1. Mg₂VSe₄F (space group P2₁/m): r2SCAN+rVV10 (remark: the magnetic order is undecided) total magnetic moment per atom 0.00 μB per atom
2. CuVF₃ (space group R3̄c): r2SCAN+U ρ 4.74 g/cm³, formation energy ΔEcp relative to the most competing phases 372 meV/atom